| Compound | Space group | System | Functional | Remark | Result |
|---|---|---|---|---|---|
| Ru6Ta3Mo3Ni4 | Fmm2 | - | r²SCAN+rVV10 | - | density of states within about 0.4 eV of the Fermi energy 0.878 states/eV per atom |
| L12-ordered Fe3Pt | - | Zn replacing Pt, 1 in 8 | DFT (PBEsol) | - | density of states within about 0.4 eV of the Fermi energy 1.212 states/eV per atom; spin polarization around the Fermi energy -26.08 %; total spin moment per cell 63.39 μB; maximum local spin moment 2.583 μB |
| TiVWMn | F-43m | Li substituting for Mn, 1 in 8 | vdW-DF-C09 | - | density of states within about 0.4 eV of the Fermi energy 1.159 states/eV per atom |
| HfZnGa6 | P4/mmm | neutral Hf vacancy, 32-atom cell | HSE06 hybrid DFT | - | density of states within about 0.4 eV of the Fermi energy 0.335 states/eV per atom |
| B20 NiSi | - | In replacing Ni, 1 in 16 | r2SCAN meta-GGA | - | density of states within about 0.4 eV of the Fermi energy 0.326 states/eV per atom |
| hP12-WB2 | - | - | HSE06 hybrid DFT | - | density of states within about 0.4 eV of the Fermi energy 0.229 states/eV per atom |
| In3Se4 | R-3m | Cu substituting for In (6-fold site), 1 in 12 | rVV10 | doubtful | density of states within about 0.4 eV of the Fermi energy 0.178 states/eV per atom |
| ZrMo3S5Te3 | P3m1 | - | optB86b-vdW | - | density of states within about 0.4 eV of the Fermi energy 0.286 states/eV per atom; spin polarization around the Fermi energy 7.11 %; maximum local spin moment 0.179 μB |